Calculated properties

When a cubic TiN(100)/orthorhombic Sr$_{3}$As$_{4}$(010) Schottky contact is calculated with r²SCAN+rVV10 with HSE06 band edges (remark: this method failed a lab check: a barrier's change between two metals on one substrate), the barrier height Φ$_{Bn}$ is 0.0661 eV and the barrier height Φ$_{Bp}$ is 1.06 eV.